First-principles data

Task: estimate the HSE06-D3(BJ)//r2SCAN+rVV10 result for the reaction O-H* + RuCp2 → O-Ru(C5H5)* + CpH (RuCp2 = bis(cyclopentadienyl)ruthenium) on hydroxyl-covered (-111) face of monoclinic-phase HfO<sub>2</sub> with 2.3 singly coordinated and 2.3 bridging OH species per nm² (lateral cell area: 1.31 nm²) (remark: not checked against measurements; the reference surface relaxed to a lower form).
Answer: reaction energy from the separated reactants to the adsorbed products 0.63 eV, ΔE<sub>r</sub> for non-interacting reactants going to non-interacting products 2.14 eV, overall reaction energy, separated reactants to separated products (annealed surface) 0.75 eV and E<sub>des</sub> of the gaseous product 1.51 eV